Simulation summary

Sc5Al2N7 in C2/m, #12 | PBE | average electron effective mass 0.28 m0
SrPbTi2O6 in P4mm, #99 | PBEsol (remark: doubtful) | average electron effective mass 0.72 m0
GeSiO4 in C2 | PBE | average electron effective mass 0.59 m0
Hf5SiN8 in R-3m | LDA | average electron effective mass 0.33 m0
Al3As2Sb in P3m1, #156, biaxial ε∥ = +1.5%, (10-10) plane | r²SCAN (remark: doubtful) | average electron effective mass 0.35 m0
Tl3AsSe2S in Cm, #8, uniaxial strain ∥ [001]: +0.8% | LDA (remark: doubtful: the gap is so narrow that the bands may be inverted) | average electron effective mass 0.32 m0
ordered Hf0.25Zr0.5Ti0.25O2 in P-42m, #111, (001) in-plane biaxial strain of +1.5%, no out-of-plane cell relaxation | PBE (remark: doubtful) | average electron effective mass 2.06 m0
ordered MgSn0.5Ge0.5O2 in Cm, #8 | LDA | average electron effective mass 0.38 m0
Ba2SrTi2SnO9 in Cmmm, #65 | PBE+rVV10L (remark: doubtful) | average electron effective mass 1.52 m0
LaBiAl2O6 in R32, #155, applied [1-100]–[0001] shear of +2.25% | PBE (remark: doubtful: the cells may differ in a second way, such as a distortion that only some of them made, so their differences needn't come from the stated change) | average electron effective mass 0.36 m0
AuAl5S8 in F-43m, #216 | PBE | average electron effective mass 0.21 m0
alpha-quartz SiO2 in P3121, +2.4% biaxial strain in the (0001) plane | r²SCAN | average electron effective mass 0.51 m0 [experiment: SiO2 (amorphous): electron mass = 0.5 m_e (film, tunnelling effective mass, thermally grown thin oxide, Fowler-Nordheim tunnelling)]
B6N5P in R32, #155, pressurized to 2 GPa | optB88-vdW | average electron effective mass 0.73 m0
ScInGa2O6 in R3, #146, biaxial ε∥ = -0.75%, (0001) plane | PBE | average electron effective mass 0.31 m0
alpha-Si3N4 in P31c, #159, (11-20) in-plane biaxial strain of +1%, no out-of-plane cell relaxation | PBEsol | average electron effective mass 0.72 m0 [experiment: Si3N4 (amorphous): electron mass = 0.5 m_e (film, approximate value)]
HfTi3O8 in C2/m, +1.2% shear strain between [001] and [010] | r²SCAN (remark: doubtful) | average electron effective mass 1.00 m0
ZnGa2S2Se2 in C2, #5 | PBEsol | average electron effective mass 0.17 m0
ordered InSe0.5S0.5 in Pmn21, #31 | PBE | average electron effective mass 0.33 m0
Cd3Zn3S4Se2 in P3m1, #156, biaxial ε∥ = -1%, (0001) plane | PBE | average electron effective mass 0.11 m0
Cs2NaBiI6 in Fm-3m, +1.5% biaxial strain in the (111) plane, other dimensions held | r²SCAN (remark: doubtful) | average electron effective mass 0.36 m0
HfGeSi2O8 in C2/m, #12 | PBEsol | average electron effective mass 0.40 m0
SI2 in P42/mnm, #136 | LDA | average electron effective mass 0.34 m0
ordered Sc0.5Al0.5BN2 in P-42m, #111 | PBEsol | average electron effective mass 0.55 m0
Pb2ZnF6 in I4/mmm, #139, pressurized to 2.5 GPa | r2SCAN+rVV10 | average electron effective mass 0.79 m0